Computed values

Formula & Symmetry & Theory & Result \\
\hline
TaCrO$_{4}$ & Cmmm, no. 65 & RPBE & mean atomic volume 11.2 Å³/atom \\
Co3Ni2Si10 & C2/m & LDA & lattice parameter a 12.43 angstrom; length of lattice vector b 3.748 angstrom; length of lattice vector c 9.194 angstrom; crystallographic density D$_{x}$ 5.125 g cm⁻³; average nearest-neighbor distance ⟨d$_{NN}$⟩ 2.277 angstrom; angle β between the conventional lattice vectors a and c 119.5 degrees \\